Calculated properties

| Formula | Symmetry | Theory | Result |
|---|---|---|---|
| MnRhAl2 intermetallic | P4/mmm | r2SCAN meta-GGA | mean atoms-in-molecules (AIM) basin volume for Mn 14.9 Å^3; mean atoms-in-molecules (AIM) basin volume for Rh 24.1 Å^3; mean atoms-in-molecules (AIM) basin volume for Al 7.6 Å^3 |
| nickel manganese telluride NiMn2Te2 | Ibam | r²SCAN+rVV10 | mean atoms-in-molecules (AIM) basin volume for Ni 12.9 Å^3; mean atoms-in-molecules (AIM) basin volume for Mn 13.5 Å^3; mean atoms-in-molecules (AIM) basin volume for Te 30.1 Å^3 |
| YRuGa5 intermetallic | P4/mmm | r2SCAN meta-GGA | mean atoms-in-molecules (AIM) basin volume for Y 15.0 Å^3; mean atoms-in-molecules (AIM) basin volume for Ru 19.6 Å^3; mean atoms-in-molecules (AIM) basin volume for Ga 18.3 Å^3 |
| tetragonal BaNi2As2 | I4/mmm | r2SCAN meta-GGA | mean atoms-in-molecules (AIM) basin volume for Ba 26.1 Å^3; mean atoms-in-molecules (AIM) basin volume for Ni 13.5 Å^3; mean atoms-in-molecules (AIM) basin volume for As 23.6 Å^3 |
| BaAgSeI | R-3m | r²SCAN+rVV10 | mean atoms-in-molecules (AIM) basin volume for Ag 23.4 Å^3; mean atoms-in-molecules (AIM) basin volume for Ba 27.3 Å^3; mean atoms-in-molecules (AIM) basin volume for Se 31.4 Å^3; mean atoms-in-molecules (AIM) basin volume for I 54.4 Å^3 |
| Dy5Si3C | P6_3/mcm | r2SCAN meta-GGA | mean atoms-in-molecules (AIM) basin volume for Dy 17.4 Å^3; mean atoms-in-molecules (AIM) basin volume for Si 31.5 Å^3; mean atoms-in-molecules (AIM) basin volume for C 16.7 Å^3 |
| Y3Ag2Ga9 intermetallic | Immm | r2SCAN meta-GGA | mean atoms-in-molecules (AIM) basin volume for Y 16.5 Å^3; mean atoms-in-molecules (AIM) basin volume for Ag 20.4 Å^3; mean atoms-in-molecules (AIM) basin volume for Ga 19.3 Å^3 |
| sodium americium fluoride Na3AmF6 | P2_1/c | r2SCAN meta-GGA | mean atoms-in-molecules (AIM) basin volume for Na 8.5 Å^3; mean atoms-in-molecules (AIM) basin volume for Am 18.5 Å^3; mean atoms-in-molecules (AIM) basin volume for F 17.1 Å^3 |
| strontium terbium iron oxide SrTb2Fe2O7 | P4_2/mnm | r²SCAN+U | mean atoms-in-molecules (AIM) basin volume for Sr 16.0 Å^3; mean atoms-in-molecules (AIM) basin volume for Tb 13.8 Å^3; mean atoms-in-molecules (AIM) basin volume for Fe 7.3 Å^3; mean atoms-in-molecules (AIM) basin volume for O 12.8 Å^3 |
| K2TiSi6O15 | P21 | r2SCAN meta-GGA | mean atoms-in-molecules (AIM) basin volume for K 20.8 Å^3; mean atoms-in-molecules (AIM) basin volume for Ti 6.8 Å^3; mean atoms-in-molecules (AIM) basin volume for Si 2.8 Å^3; mean atoms-in-molecules (AIM) basin volume for O 17.2 Å^3 |
| Sr2MgIr2 intermetallic | Immm | r2SCAN meta-GGA | mean atoms-in-molecules (AIM) basin volume for Sr 19.6 Å^3; mean atoms-in-molecules (AIM) basin volume for Mg 9.0 Å^3; mean atoms-in-molecules (AIM) basin volume for Ir 35.8 Å^3 |
| HfZrFeCo intermetallic | F-43m | r2SCAN meta-GGA | mean atoms-in-molecules (AIM) basin volume for Hf 14.5 Å^3; mean atoms-in-molecules (AIM) basin volume for Zr 13.9 Å^3; mean atoms-in-molecules (AIM) basin volume for Fe 18.0 Å^3; mean atoms-in-molecules (AIM) basin volume for Co 17.7 Å^3 |